DFT results

r2SCAN run on a-InGaZnO4 model prepared by cooling at 3 K/ps, O atom (neighbours Zn at 1.87 Å (which has 3 O), Ga at 1.94 Å (5 O), In at 2.16 Å (6 O), In at 2.56 Å (5 O); 2.57 Å from the defect) at an O vacancy (charge +1; the missing O was bonded to 2 In and 1 Zn; nearest metals Zn at 1.9 Å, In at 2.0 Å, In at 2.0 Å, Ga at 3.3 Å and Zn at 3.6 Å) (remark: a learned potential made the glass; this form is never the stable one in HSE06) finished: spin-up minus spin-down s-electron count in the atomic PAW sphere = 0.005 electrons, atomic p spin population (PAW sphere) = 0.045 electrons